Calculated properties

Within LAK on r2SCAN geometries, an O atom (bonded to 2 In and 1 Zn; 3.10 Å from the defect) at an O vacancy holding two H (charge 0; as two H on metals; the missing O was bonded to 3 In and 1 Ga; nearest metals Ga at 1.9 Å, In at 2.3 Å, In at 2.4 Å, In at 2.8 Å and In at 3.6 Å) in amorphous InGaZnO4 of low density (5.53 g/cm³) (remark: such values missed their lab check; a learned potential made the glass; includes a lasting rearrangement of the glass) is found to have a ¹⁷O C_Q of 3.70 MHz.